We ran optB88-vdW on rev-vdW-DF2 geometries on an ordered monolayer of the phosphonic acid C6H7O3P (R-PO(OH)2 → RPO3H* + H*, R = phenyl, H* on a surface anion) on uncovered (110) surface of SnO2 with the rutile structure (2.33 molecules per nm², 1 per cell) (remark: this kind of calculation missed its lab check; sensitive to the slab's thickness; such changes were mostly too negative; protons moved, so the layer isn't quite the equation's product) and found that its change in work function after coating, taken as the vacuum-level step with band bending neglected is -1.41 eV.